Calculated properties

reaction Ir(MeCp)* → Ir(cyclo[C(CH2)CHCHCHCH])* + H* on Ir(211) | harmonic transition-state theory on r2SCAN+rVV10//rev-vdW-DF2 (remark: the same calculation in rev-vdW-DF2 missed its lab check on barriers; an adsorbate's ring lies on the surface, and has nearly left its metal) | log10 of the reverse rate coefficient in s⁻¹ per surface site at 300 °C, for unit coverages of the reacting species: -0.9
SiH2I2(ad) → SiHI2(ad) + H(ad) on Co/Si-terminated CoSi(100) precovered with 5.1 × 10¹⁴ I atoms/cm², 1.17 nm² cell | harmonic transition-state theory on r2SCAN+rVV10//rev-vdW-DF2 (remark: the same calculation in rev-vdW-DF2 missed its lab check on clean surfaces' barriers; the layer rearranges into a higher form than its reference, and a lower one may exist; the search may have missed a lower arrangement of the layer; the slab's lower magnetic state isn't used) | log10 of the reverse rate coefficient in s⁻¹ per surface site at 300 °C, for unit coverages of the reacting species: 11.4
reaction Ni(tmeda)Cl* + Al(CH3)3Cl* → Ni(tmeda)(CH3)Cl* + Al(CH3)2Cl* on Al-terminated Ni2Al3(10-11), tmeda: tetramethylethylenediamine | harmonic transition-state theory on RPBE//rev-vdW-DF2 (remark: a bond is so stretched that an adsorbate may be little more than its pieces) | log10 of the reverse rate coefficient in s⁻¹ per surface site at 300 °C, for unit coverages of the reacting species: 3.1
dissociation of adsorbed SiH3Cl into adsorbed SiH2Cl and adsorbed H on Ni-terminated δ-Ni2Si(100), axes ordered b < a < c, at a CO precoverage of 5.7 nm⁻², 1.05 nm² cell | harmonic transition-state theory on rev-vdW-DF2 (remark: this method missed its lab check on clean surfaces' barriers; the layer rearranges into a higher form than its reference, and a lower one may exist) | log10 of the reverse rate coefficient in s⁻¹ per surface site at 300 °C, for unit coverages of the reacting species: 12.8 | log10 of the reactive uptake coefficient at 300 °C, excluding site blocking by the layer: 0.0
reaction [CH3][N]1[SiH]2[N]([CH3])[C]12[CH3]* → [CH3][N]1[Si]2[N]([CH3])[C]12[CH3]* + H* on Ni(111) | harmonic transition-state theory on RPBE//rev-vdW-DF2 (remark: it probably has a faster way to split) | log10 of the reverse rate coefficient in s⁻¹ per surface site at 300 °C, for unit coverages of the reacting species: 10.1 | log10 of the fraction of gas-phase collisions with the surface that lead to reaction at 300 °C: 0.0
the reaction Al(CH3)2ClF* → Al(CH3)2F* + Cl* on Al/Ru-terminated RuAl(110) | harmonic transition-state theory on rev-vdW-DF2 (remark: this method missed its lab check on barriers) | log10 of the reverse rate coefficient in s⁻¹ per surface site at 300 °C, for unit coverages of the reacting species: 8.1
SiH2I2* → SiH2I* + I* on F-precovered, Si-terminated tetragonal MoSi2(112) (14.5 F/nm²), 1.24 nm² cell | harmonic transition-state theory on RPBE//rev-vdW-DF2 (remark: the surface itself rearranges; the layer rearranges into a higher form than its reference, and a lower one may exist; the layer has a lower arrangement that the search missed; may include a further rebuilding of the surface; only an estimate, as no saddle converged) | log10 of the reverse rate coefficient in s⁻¹ per surface site at 300 °C, for unit coverages of the reacting species: -23.7
reaction Rh(acac)(cod)* + O* → Rh(cyclo[CCH2CH2CHCHCH2CH2CH])(acac)* + OH* on Rh(211), acac: acetylacetonate, cod: 1,5-cyclooctadiene | harmonic transition-state theory on optB88-vdW//rev-vdW-DF2 (remark: the same calculation in rev-vdW-DF2 missed its lab check on barriers; an adsorbate's ring lies on the surface, and has nearly left its metal) | log10 of the reverse rate coefficient in s⁻¹ per surface site at 300 °C, for unit coverages of the reacting species: -1.5
dissociation of adsorbed Si2H6 into 2 SiH3* on Si-terminated Mo3Si(110) precovered with 3.7 N(CH3)2 nm⁻², 1.35 nm² cell | harmonic transition-state theory on rev-vdW-DF2 (remark: this method missed its lab check on clean surfaces' barriers; the layer rearranges into a higher form than its reference, and a lower one may exist; the search may have missed a lower arrangement of the layer) | log10 of the reverse rate coefficient in s⁻¹ per surface site at 300 °C, for unit coverages of the reacting species: 11.5 | log10 of the reactive uptake coefficient at 300 °C, excluding site blocking by the layer: 0.0
surface reaction SiH2I2* → SiHI2* + H* over PtSi(011), Si-terminated, axes b < a < c, with a preadsorbed Si density of 15.8 per nm², 1.58 nm² cell | harmonic transition-state theory on r2SCAN+rVV10//rev-vdW-DF2 (remark: the same calculation in rev-vdW-DF2 missed its lab check on clean surfaces' barriers; the surface itself rearranges; the layer rearranges into a lower form than its reference; an adsorbed state may be short-lived; the search may have missed a lower arrangement of the layer) | log10 of the reverse rate coefficient in s⁻¹ per surface site at 300 °C, for unit coverages of the reacting species: -1.7
decomposition of chemisorbed or physisorbed SiI2CH2CHCH2 to surface-bound SiICH2CHCH2 and I on Co/Si-terminated CoSi2(110) | harmonic transition-state theory on r2SCAN+rVV10//rev-vdW-DF2 (remark: the same calculation in rev-vdW-DF2 missed its lab check on barriers; the surface itself rearranges) | log10 of the reverse rate coefficient in s⁻¹ per surface site at 300 °C, for unit coverages of the reacting species: 10.0
splitting of surface-bound NO into adsorbed nitrogen and oxygen atoms on Si/Ti-terminated Ti5Si3(0001) | harmonic transition-state theory on RPBE//rev-vdW-DF2 (remark: the program warned about an electronic state; an adsorbed atom has sunk below the surface) | log10 of the reverse rate coefficient in s⁻¹ per surface site at 300 °C, for unit coverages of the reacting species: -36.8